With r²SCAN, we obtain for AlAs2Ga3In2P4 (space group C2, no. 5) a hole effective mass mh* harmonically averaged over directions of 0.213 m_e, a Voigt–Reuss–Hill shear modulus of 43.72 GPa, an isotropic Young's modulus in the Voigt–Reuss–Hill (VRH) scheme of 110.1 GPa, a ΔE_mix vs. Imm2 InAl2P2As and Imm2 InGa2P2As of -1.173 meV atom⁻¹, a polycrystalline Poisson's ratio ν (Hill average) of 0.259 and an empirical Vickers hardness estimate of 6.602 GPa. Calculations on AuRbSe3U (space group Cmcm, no. 63) with HSE06 yield a net magnetization of 0.3 μ_B/atom. Calculations on NbPdZr2 (space group P4/mmm, no. 123) with r²SCAN yield a cell parameter a of 3.368 Å, a c-axis length of 6.810 Å, a D_calc of 8.205 g/cm3, a mean nearest-neighbour (NN) spacing of 2.926 Å and a minimum interatomic distance of 2.924 Å. With GGA-PBEsol, we obtain for the AsNiSb(110) surface (space group Pmn21, no. 31) (8.9 Å slab) a surface energy of 0.7 J/m^2. With r2SCAN+SOC, we obtain for the (100) surface of ZrRuAl (space group Cmcm) (6.1 Å film) a calculated energy band gap of 0.0 eV. With r²SCAN, we obtain for Cl3RbSr (space group P4/mbm, no. 127) a compression modulus of 23 GPa. Calculations on the (11-20) surface of CoNi3Cu2 (space group P3m1) (3.7 Å film) with HISS yield a calculated energy band gap of 0.0 eV. With HSE06, we obtain for the GePdY2(110) surface (space group Amm2, no. 38) (11.5 Å slab) a calculated energy band gap of 0.0 eV. With SevenNet-0 (machine-learned potential), we obtain for Tl_{i} (q = 0) in La5Tl3 (space group C2/c, no. 15) (32-atom host supercell, Tl-rich regime) an E_f of 0.3 eV. With LDA, we obtain for a two-dimensional crystal of Br2ClIn (space group P1, no. 1) (2 layers thick) a CBM depth below vacuum of 4.7 eV. Calculations on In_{Ni} in L10 FeNi (space group P4/mmm, no. 123) (site fraction 1/16) with r2SCAN+rVV10 (remark: doubtful) yield a net magnetic moment of the simulation cell (spin only) of 55.04 μ_B. With GGA-PBEsol, we obtain for tetragonal YNbO4 (space group I41/a) (remark: doubtful: the cell is unstable against strain in DFT) a C11 of 255.4 GPa, a C12 of 130.8 GPa, a C13 of 68.33 GPa, a C33 of 212.4 GPa and a C44 of 32.99 GPa. With GGA-PBEsol, we obtain for the Nb2W5(0001) surface (space group R-3m, no. 166) (12.9 Å slab) a work function of 4.3 eV. Calculations on the Cu3Ge(311) surface (space group Pm-3m, no. 221) (11.0 Å slab) with PET-OMat-S (machine-learned potential) yield a surface energy of 1.1 J/m^2. With r²SCAN, we obtain for Cd2Hg2SeTe3 (space group Pmm2, no. 25) a calculated E_gap (HOMO-LUMO) of 0.157 eV. Calculations on the (001) surface of YZr5Zn6 (space group Immm) (7.1 Å film) with HSE06 yield a calculated energy band gap of 0.0 eV. Calculations on the (001) surface of NaO2 (space group Pa-3) (10.9 Å film) with GGA-PBEsol (remark: doubtful: the cells may be in different spin or electronic states, so their differences needn't come from the stated change) yield a surface energy of -0.1 J/m^2. Calculations on CoFe6MnNi6Pt2 (space group Cm, no. 8) with r²SCAN yield a formation energy per atom of -0.1 eV per atom. Calculations on the CoFeNi2(11-20) surface (space group P-3m1, no. 164) (6.2 Å slab) with PBEsol+DMFT yield a largest paramagnetic-state d-shell local moment at long times of 2.765 μ_B and a max. d-shell μ_inst of 2.905 μ_B. With HSE06, we obtain for Hg substituting for Al (next to 1 As and 3 P) in In2Al3P2As3 (space group Cm) (1 in 15) (remark: doubtful: it includes the strain energy of another functional's geometry) an energy of substitution of 2.5 eV. With WC, we obtain for V_{Ag} (q = 0) in AgBa4Zn3 (space group Pmm2, no. 25) (supercell size: 32 atoms) an electronic density of states near the Fermi level (within about 0.4 eV) of 0.890 states/eV per atom. Calculations on AlAs4Ga2In (space group I-4, no. 82) with GGA-PBEsol yield a calculated largest energy gap near the Fermi level of 0.550 eV and a calculated E_gap (HOMO-LUMO) of 0.550 eV. Calculations on a neutral W vacancy (next to 2 Mo, 1 Nb and 5 W) in NbW5Mo2 (space group C2/m) (24-atom cell, from the pure elements) with r²SCAN yield an E_f of 4.0 eV. With PET-OMat-S (machine-learned potential), we obtain for Ga_{Si} (3-fold site) in LaPtSi2 (space group C2/c, no. 15) (site fraction 1/16) an energy of substitution of 0.2 eV.